Computed values

| Crystal | Space group | Case | Functional | Remark | Electron effective mass m* [m0] | observed |
|---|---|---|---|---|---|---|
| InBa2SbTe5 | Cmc21, #36 | - | GGA-PBEsol | - | 0.16 | - |
| AsAl2BN4 | Pm, #6 | +1.5% (001) biaxial strain, out-of-plane dimension fixed | GGA-PBE | - | 0.93 | - |
| Li3AlH6 | R-3 | +3% uniaxial strain along [0001] | GGA-PBE | - | 0.63 | - |
| CdSiCS | P3m1, #156 | uniaxial [0001] strain of -1% | GGA-PBE | - | 0.32 | - |
| In2Ca3N4 | C2/c, #15 | - | GLLB-SC | - | 0.23 | - |
| Ca4PBiO | I4mm, #107 | - | r²SCAN | - | 0.28 | - |
| HfTi2GeO8 | Imm2 | - | GGA-PBEsol | - | 0.87 | - |
| Cd3Mg3S5Se | P3m1, #156 | - | GGA-PBEsol | - | 0.28 | - |
| Sn2SiGeO8 | Immm, #71 | - | r²SCAN | - | 0.23 | - |
| CuNa2F4 | P21/c, #14 | uniaxial [010] strain of +3% | SCAN | doubtful | 6.61 | - |
| Al4P3As | Cm, #8 | - | GGA-PBEsol | doubtful | 0.31 | - |
| InAlP2 | Pmn21 | - | RPBE+D3 | - | 0.21 | - |
| MnMgTe2 | Pmn21, #31 | - | vdW-DF | not the ground state; doubtful | 2.88 | - |
| Zn3CdSn2O8 | Pm | -3.6% uniaxial strain along [001] | GGA-PBEsol | - | 0.16 | - |
| tetragonal zircon VBiO4 | I41/amd, #141 | uniaxial [110] strain of -1.2% | GLLB-SC | - | 1.53 | - |
| cubic double perovskite BiNaCs2I6 | - | -1.5% biaxial strain parallel to (111) | r²SCAN | doubtful | 0.34 | - |
| orthorhombic NbPO5 | - | uniaxial [100] strain of -2% | GGA-PBEsol | - | 0.81 | - |
| Cd2SeS | Pmn21 | +1% biaxial strain in the (001) plane | r²SCAN | - | 0.12 | - |
| matlockite (PbFCl) | P4/nmm, #129 | P = 4 GPa | GGA-PBEsol | - | 0.39 | - |
| cubic WNiSr2O6 | Fm-3m, #225 | P = 2 GPa | r²SCAN | doubtful | 0.79 | - |
| alpha-quartz SiO2 | P3221, #154 | uniaxial [0001] strain of +3% | GLLB-SC | - | 0.56 | SiO2 (amorphous): electron mass = 0.5 m_e (film, tunnelling effective mass, thermally grown thin oxide, Fowler-Nordheim tunnelling) |
| Ti2ZrPb3O9 | Pmm2, #25 | -2% biaxial strain parallel to (100) | r²SCAN | doubtful | 1.14 | - |
| GaIn2Sc2N5 | R3m, #160 | -0.75% biaxial strain parallel to (0001) | DFT-LDA | - | 0.47 | - |
| anatase-type ZrO2 | I41/amd | - | vdW-DF2 | - | 0.66 | - |